Hf$_3$PdNiAuAl$_3$ [P3], Au$_{\mathrm{Al}}$ (q = 0), 27-atom cell, from the pure elements by PET-OMat-S (machine-learned potential) -> defect formation energy 0.35 eV
ordered Hf$_{0.75}$Ti$_{0.25}$Se$_{1.5}$Te$_{0.5}$ [P2/m], V$_{\mathrm{Te}}$ (q = 0), 24-atom cell, from the pure elements by HSE06+D3(BJ) (remark: doubtful: it includes the strain energy of another functional's geometry) -> defect formation energy 3.56 eV
MoSTe [P-6m2], S$_{\mathrm{Te}}$ (q = 0), 54-atom cell, from the pure elements by r2SCAN (remark: doubtful: it includes the strain energy of another functional's geometry) -> defect formation energy -1.48 eV
potassium silver antimonide (K$_3$Ag$_3$Sb$_2$) [R-3m], V$_{\mathrm{Ag}}$ (q = 0), 32-atom cell, from the pure elements by PBEsol (remark: doubtful) -> defect formation energy 1.01 eV
ordered PbS$_{0.625}$Se$_{0.375}$ [P-1], Se$_{\mathrm{Pb}}$ (q = 0) (site 4 of 4), 32-atom cell, from the pure elements by PBEsol -> defect formation energy 2.26 eV
UIr2Si2 [I4/mmm], neutral U vacancy, 30-atom cell, from the pure elements by HSE06 (remark: doubtful: it includes the strain energy of another functional's geometry) -> defect formation energy 4.48 eV
ordered Sr$_{0.5}$Ca$_{0.5}$Te$_2$ [P4/nbm], Ca$_{\mathrm{Te}}$ (q = 0), 24-atom cell, from the pure elements by HSE06 (remark: doubtful: it includes the strain energy of another functional's geometry) -> defect formation energy -0.61 eV
titanium tantalum carbide (Ti$_5$TaC$_5$) [P-1], Ta$_{\mathrm{i}}$ (q = 0), 33-atom cell, from the pure elements by MACE-MPA-0 (machine-learned potential) -> defect formation energy 5.18 eV
titanium tantalum antimonide (Ti$_5$TaSb$_2$) [P-4m2], V$_{\mathrm{Sb}}$ (q = 0), 32-atom cell, from the pure elements by r2SCAN -> defect formation energy 4.50 eV
Sr3PtIn3Sn2 [P31m], neutral In vacancy, 27-atom cell, from the pure elements by r²SCAN+rVV10 (remark: doubtful: it includes the strain energy of another functional's geometry) -> defect formation energy 1.57 eV
SrNi$_2$As$_2$O$_8$ [R-3], V$_{\mathrm{O}}$ (q = 0) (4-fold site), 52-atom cell, from the pure elements by r2SCAN -> defect formation energy 2.06 eV
lanthanum gold silver silicide (La$_2$Au$_3$AgSi$_4$) [P-4m2], Ag$_{\mathrm{Au}}$ (q = 0) (5-fold site), 30-atom cell, from the pure elements by PBEsol -> defect formation energy 0.90 eV